Ni2InSn (P4/mmm) by PBEsol+DMFT => highest long-lived on-site d-electron moment in the paramagnetic (PM) phase 0.021 μ_B, maximum instantaneous local moment of a d shell 0.919 μ_B, mass enhancement factor 1.181
PdCo8 (I4/mmm, tetragonal), +3% biaxial strain in the (001) plane by PBEsol+DMFT => highest long-lived on-site d-electron moment in the paramagnetic (PM) phase 1.100 μ_B, maximum instantaneous local moment of a d shell 1.722 μ_B, mass enhancement factor 3.053